Simulation summary

Task: estimate the ωB97X-D3(BJ) result for gaseous BMe2(CH2tBu) (name: dimethyl(neopentyl)borane).
Answer: B-C distance (center to ligand) 1.581 Å, smallest C-B-C angle 116 degrees and largest C-B-C angle 127 degrees

Q: What does PBE0-D3(BJ) give for gaseous B(iBu)3?
A: The B-C distance (centre to ligand) is 1.576 Å, the intrinsic atomic orbital charge on the central B is 0.35 e and the Bader charge on the central B is 1.98 e.

Task: estimate the PBE0-D3(BJ) result for gaseous BMe2(NH2).
Answer: B-C distance (centre to ligand) 1.577 Å, B-N distance (centre to ligand) 1.399 Å, intrinsic atomic orbital charge on the central B 0.37 e and Bader charge on the central B 2.08 e

Q: What does ωB97X-D3(BJ) give for gaseous B(vinyl) (name: vinylboron)?
A: The B-C distance (center to ligand) is 1.536 Å.

Q: What does ωB97X-D3(BJ) give for gaseous BMe2(OEt) (name: ethoxydimethylborane)?
A: The B-C distance (center to ligand) is 1.585 Å, the B-O distance is 1.366 Å, the C-B-C angle is 122 degrees, the smallest C-B-O angle is 117 degrees and the largest C-B-O angle is 121 degrees.

Q: What does ωB97X-D3(BJ) give for the reactant adduct in the vapor-phase ligand-exchange step AlH(CH$_3$)$_2$ + BH$_3$ → AlH$_2$(CH$_3$) + BH$_2$CH$_3$ (multiplicity: singlet)?
A: The B-C distance (bond that the reaction forms) is 3.50 Å and the B-C Mayer bond order (bond that the reaction forms) is 0.00.

Q: What does ωB97X-D3(BJ) give for gaseous BMeCl (name: chloro(methyl)boron)?
A: The B-C distance is 1.554 Å, the B-Cl distance is 1.732 Å and the C-B-Cl angle is 125 degrees.

Q: What does ωB97X-D3(BJ) give for the product complex of the gas-phase ligand exchange B(CH3)3 + BH3 → BH(CH3)2 + BH2CH3 (singlet)?
A: The B-C distance (bond that the reaction breaks) is 2.99 Å, the B-C Mayer bond order (bond that the reaction breaks) is 0.00, the B-H distance (bond that the reaction breaks) is 1.31 Å, the B-H Mayer bond order (bond that the reaction breaks) is 0.49, the B-H distance (bond that the reaction forms) is 1.34 Å and the B-H Mayer bond order (bond that the reaction forms) is 0.45.

Task: estimate the ωB97X-D3(BJ) result for the transition state of the gas-phase ligand exchange Ru(C2H5)Cp(CO)2 + BH3 → RuHCp(CO)2 + BH2CH2CH3 (on the singlet surface).
Answer: B-C distance (forming bond) 1.68 Å and B-C Mayer bond order (forming bond) 0.84

Q: What does ωB97X-D3(BJ) give for gaseous B(CF3)Cl2 (name: dichloro(trifluoromethyl)borane)?
A: The B-C distance is 1.620 Å, the B-Cl distance (center to ligand) is 1.724 Å, the C-B-Cl angle is 119 degrees and the Cl-B-Cl angle is 122 degrees.

Task: estimate the ωB97X-D3(BJ) result for gaseous BMe2(AsH3)⁺ (singlet, cation of: (arsine)dimethylboron).
Answer: B-C distance (center to ligand) 1.539 Å, B-As distance 2.109 Å, smallest As-B-C angle 113 degrees, largest As-B-C angle 115 degrees and C-B-C angle 132 degrees

Task: estimate the ωB97X-D3(BJ) result for gaseous B(CH2SiMe3)Cl2 (name: dichloro(trimethylsilylmethyl)borane).
Answer: B-C distance (center to ligand) 1.534 Å, B-Cl distance (center to ligand) 1.760 Å, C-B-Cl angle 122 degrees and Cl-B-Cl angle 117 degrees

Task: estimate the ωB97X-D3(BJ) result for gaseous BMeF⁺ (singlet, cation of: fluoro(methyl)boron).
Answer: B-C distance 1.488 Å, B-F distance 1.231 Å and C-B-F angle 180 degrees

Q: What does ωB97X-D3(BJ) give for B(CH$_3$)$_3$ + SiH$_4$ → CH$_3$B(CH$_3$)SiH$_3$ + CH$_4$ (silylation, gas phase)?
A: The B-C distance (reacting bond in the first reactant) is 1.58 Å, the B-C Mayer bond order (reacting bond in the first reactant) is 1.19, the Hirshfeld charge on the B in the first reactant is 0.20 e, the H-Si distance (reacting bond in the second reactant) is 1.48 Å and the H-Si Mayer bond order (reacting bond in the second reactant) is 0.96.

Task: estimate the ωB97X-D3(BJ) result for the complex of In(CH$_3$)$_2$Cl with BCl$_2$CH$_3$ formed when In(CH$_3$)$_3$ and BCl$_3$ exchange ligands in the gas phase (multiplicity: singlet).
Answer: B-C distance (bond that the reaction forms) 1.58 Å and B-C Mayer bond order (bond that the reaction forms) 1.26

Task: estimate the ωB97X-D3(BJ) result for the product complex of the gas-phase ligand exchange Ru(CH3)Cp(CO)2 + BH3 → RuHCp(CO)2 + BH2CH3 (multiplicity: singlet).
Answer: B-C distance (bond that the reaction forms) 1.60 Å and B-C Mayer bond order (bond that the reaction forms) 1.11